r²SCANh+SOC run on Zn₄Mg₃Te₇ (#160) finished: theoretical Eg^dir = 2.144 eV
HSE06 hybrid DFT run on Cs2PdF6 (P-3m1) finished: theoretical Eg^dir = 4.412 eV
r2SCAN meta-GGA run on WZnBa₂S₆ (#225) (remark: doubtful: the gap is so narrow that the bands may be crossed or inverted) finished: theoretical Eg^dir = 0.213 eV
HSE06 hybrid DFT run on Ga₅P₄Sb (#160) finished: theoretical Eg^dir = 0.590 eV
rVV10 run on beta-Y₂Si₂O₇ (#12) finished: theoretical Eg^dir = 4.568 eV
GW (G0W0 from PBEsol) run on Hf2ZrGeO8 (C222) finished: theoretical Eg^dir = 5.736 eV
HSE06 hybrid DFT run on RhZnTlI₆ (#149) finished: theoretical Eg^dir = 2.151 eV
PBEsol+D3(BJ) run on CdRb₂F₂I₂ (#139) finished: theoretical Eg^dir = 2.508 eV
r²SCAN+D3(BJ) run on S (C2221), -1.5% biaxial strain in the (001) plane finished: theoretical Eg^dir = 2.049 eV
DD-r²SCANH run on NaScTe₂ (#113) finished: theoretical Eg^dir = 1.461 eV
M06-SX run on AlCsO₂ (#141) finished: theoretical Eg^dir = 6.824 eV
QSGW run on Ge₂Si (#156) finished: theoretical Eg^dir = 1.591 eV